Calculated properties

amorphous indium zinc oxide with an atomic In:Zn ratio of 1:2, Zn atom (bonded to 4 O; 4.00 Å from the defect) at interstitial H (charge -1; as a hydroxyl; nearest metals Zn at 2.2 Å, Zn at 2.5 Å, Zn at 2.6 Å, In at 2.8 Å and In at 2.9 Å)
functional: r²SCAN
remark: not checked against measurements; a learned potential made the glass; it may ionize in a larger cell; metals trap two of the electrons, and in HSE06 such forms are almost never as stable as charge +1; without the cell's charged background, about 0.2 eV higher per unit of positive charge; with the core hole its sign may differ
initial-state Zn 1s binding-energy shift (relative to its element's mean in the defect-free film): 0.20 eV
initial-state Zn 1s binding-energy shift (relative to the same atom without the defect): -0.10 eV